Simulation summary

With r2SCAN, we obtain for monoclinic Ag₄P₂S₇ in C2/c (remark: without LO-TO splitting) a highest optical phonon frequency at Γ of 571 cm^-1.

With r2SCAN, we obtain for rhombohedral Ba₃LaInO₆ in R3̄c a Ba c-axis RMS displacement at 298 K of 0.089 Å, a root mean square atomic displacement (Ba, ⊥ c, 298 K) of 0.086 Å, a La c-axis RMS displacement at 298 K of 0.064 Å, a root mean square atomic displacement (La, ⊥ c, 298 K) of 0.083 Å, an In c-axis RMS displacement at 298 K of 0.062 Å and a root mean square atomic displacement (In, ⊥ c, 298 K) of 0.076 Å.